First-principles data

At the DFT (r2SCAN) level, Rh₃Fe₂Si (No. 12) shows a formation energy of -0.46 eV atom⁻¹.
According to DFT (r2SCAN), Ti5W (Cmmm) has a shear modulus μ of 23 GPa and an E of 66 GPa.